Y2Ni3Si5 in Ibam, (110) surface, top layer Y, then 2 Si by DFT (r2SCAN) -> work function 3.35 eV